orthorhombic Ga2BiSbO8 (space group Immm), lattice fixed to that of Al2BiSbO8
functional: r2SCAN
computed band gap: 1.1 eV

orthorhombic MgGeAsP (space group I212121)
functional: r2SCAN
static dielectric constant: 11